{"formula": "Mg2LaSi2", "sg": "I4/mmm", "case": "As substituting for Si, 6.25% As", "xc": "DFT-r2SCAN", "average DOS within approximately ±0.4 eV of the Fermi level [states/eV per atom]": 0.391}
{"formula": "NbWSi2C4", "sg": "P3m1", "case": "B substituting for C (next to 1 Si and 3 W), 1 in 16", "xc": "AM05", "average DOS within approximately ±0.4 eV of the Fermi level [states/eV per atom]": 0.364}
{"formula": "Ba2Sc2Sb2P", "sg": "#139", "case": "neutral antisite Sc on the Sb sublattice, simulation box of 35 atoms", "xc": "DFT-PBEsol", "average DOS within approximately ±0.4 eV of the Fermi level [states/eV per atom]": 0.895}
{"formula": "Y6As5S", "sg": "#12", "case": "neutral Y vacancy defect (site 1 of 2), simulation box of 36 atoms", "xc": "DFT-r2SCAN", "average DOS within approximately ±0.4 eV of the Fermi level [states/eV per atom]": 0.130}
{"formula": "Ta4BP", "sg": "I422", "xc": "DFT-HSE06", "average DOS within approximately ±0.4 eV of the Fermi level [states/eV per atom]": 0.337}
{"formula": "BaSrAl4", "sg": "F-43m", "case": "neutral Al vacancy, 24-atom cell", "xc": "DFT-r2SCAN", "average DOS within approximately ±0.4 eV of the Fermi level [states/eV per atom]": 0.481}
{"formula": "U2Co2In", "sg": "#127", "case": "Y substitutional on U, 1 in every 12 substituted", "xc": "r²SCAN+rVV10", "average DOS within approximately ±0.4 eV of the Fermi level [states/eV per atom]": 1.454}
{"formula": "Ta5Si3", "sg": "#69", "case": "Cd substitutional on Ta (4-fold site), 1 in every 20 substituted", "xc": "r²SCAN+SOC", "average DOS within approximately ±0.4 eV of the Fermi level [states/eV per atom]": 0.349}
{"formula": "TaMo3Se7Cl", "sg": "#8", "case": "pair in the far arrangement", "xc": "DFT (LDA)", "average DOS within approximately ±0.4 eV of the Fermi level [states/eV per atom]": 0.316}
{"formula": "Y3Fe8Ni", "sg": "R-3m", "xc": "DFT-r2SCAN", "average DOS within approximately ±0.4 eV of the Fermi level [states/eV per atom]": 0.670, "spin polarisation in the vicinity of the Fermi level [%]": -47.68, "highest spin moment of any atom [μ_B]": 2.707}
{"formula": "Mg5Pt6Al", "sg": "Immm", "xc": "DFT (LDA)", "average DOS within approximately ±0.4 eV of the Fermi level [states/eV per atom]": 0.230}
{"formula": "Pd5CuGa6", "sg": "#12", "case": "neutral antisite Cu on the Pd sublattice (site 3 of 3), simulation box of 36 atoms", "xc": "DFT-HSE06", "remark": "doubtful: the average over energy may be far from the value at the Fermi level itself, and can even change the other way", "average DOS within approximately ±0.4 eV of the Fermi level [states/eV per atom]": 0.238}
{"formula": "PtCu6Zn", "sg": "#123", "case": "neutral Pt vacancy defect, simulation box of 32 atoms", "xc": "HISS", "average DOS within approximately ±0.4 eV of the Fermi level [states/eV per atom]": 0.227}
{"formula": "Ti2Rh", "sg": "#139", "case": "Ca substitutional on Rh, 1 in every 9 substituted", "xc": "DFT-HSE06", "average DOS within approximately ±0.4 eV of the Fermi level [states/eV per atom]": 0.466}
{"formula": "Sc2Si3", "sg": "Fdd2", "xc": "rev-vdW-DF2", "average DOS within approximately ±0.4 eV of the Fermi level [states/eV per atom]": 0.392}
{"formula": "Y3Pd2Ga", "sg": "#123", "case": "Zr substitutional on Y (8-fold site), 1 in every 12 substituted", "xc": "HISS", "average DOS within approximately ±0.4 eV of the Fermi level [states/eV per atom]": 0.470}